{"formula": "Fe4Al3Ge", "sg": "P4/mmm", "xc": "AM05", "density of electronic states g(E) within roughly 0.2 eV on either side of the Fermi level [states/eV per atom]": 1.050, "spin polarization P close to the Fermi level [%]": -34.54, "maximum site-projected spin moment [μB]": 0.634}
{"formula": "In8N3As4Bi", "sg": "P3m1, trigonal", "xc": "r²SCAN", "density ρ [g/cm^3]": 6.280, "avg. NN distance r_NN [Å]": 2.393, "cell length a [Å]": 4.050, "lattice parameter c [Å]": 27.35, "⟨d⟩ from the Bi site to its 4 NNs [Å]": 2.872}